Simulation summary

At the PBEsol on r2SCAN+rVV10 geometries level, a slab model of the orthorhombic Pca21 ZrO2 (111) surface (free-standing, 6 cation layers) (polar axis c, 1×2 cell, with 2 × (OH⁻ added on the positive face and H⁺ added on the negative face), doped with 2 Y for Zr and 1 O vacancy per 92 Å² cell, dopants in the middle layers) (remark: not checked against measurements) shows an energy of solution of cubic bixbyite Y2O3 with formation of monoclinic ZrO2 of 0.441 eV per Y.